Calculated properties

Formula & Space group & Theory & Atomic volume [Å³ per atom] \\
\hline
HgMo3Se6 & P-3m1 & r²SCAN+rVV10 & 21.3 \\